DFT results

At the rev-vdW-DF2 level, the reaction Rh(MeCp)(chd)* + O* → Rh(cyclo[C(CH2)CHCHCHCH])(chd)* + OH* on Rh(111) precovered with 7.6 O per nm² (1.57 nm² cell, chd: 1,3-cyclohexadiene) (remark: this method missed its lab check on clean surfaces' barriers; the layer has a lower arrangement that the search missed; the layer rearranges into a higher form than its reference, and a lower one may exist; the search may have missed a lower arrangement of the layer; it binds differently on the clean surface; the clean surface's cell may differ in width) shows an energy of the transition state less that on the clean surface, both relative to the gas of 1.06 eV. According to RPBE//rev-vdW-DF2, (CH₃)₃CNH₂* → CH₃C(CH₂)(CH₃)NH₂* + H* on Ru(0001) precovered with 4.9 C₂H₅/nm² (slab cell with a surface area of 1.02 nm²) (remark: the layer has a lower arrangement that the search missed; the layer rearranges into a higher form than its reference, and a lower one may exist; the search may have missed a lower arrangement of the layer) has an energy of the transition state less that on the clean surface, both relative to the gas of 1.72 eV. At the r2SCAN+rVV10//rev-vdW-DF2 level, Mo((CH₃)₃CN)2(N(CH₃)₂)2* → Mo((CH₃)₃CN)2(CH₃NCH₂)(N(CH₃)₂)* + H* on Mo(110) at an Si precoverage of 14.3 nm⁻² (slab cell with a surface area of 1.75 nm²) (remark: the same calculation in rev-vdW-DF2 missed its lab check on clean surfaces' barriers; the clean surface's cell may differ in width) shows an energy of the transition state less that on the clean surface, both relative to the gas of 4.12 eV. At the RPBE//rev-vdW-DF2 level, the reaction Ir(C2H4)2(Cp)* → Ir(C2H4)(Cp)* + C2H4* on Ir(111) precovered with 7.4 O per nm² (slab cell with a surface area of 1.61 nm²) (remark: the barrier may be far too high, as the path may not begin at the reactant's lowest pose; DFT didn't follow the whole path; the clean surface's value is doubtful) shows an energy of the transition state less that on the clean surface, both relative to the gas of 0.08 eV.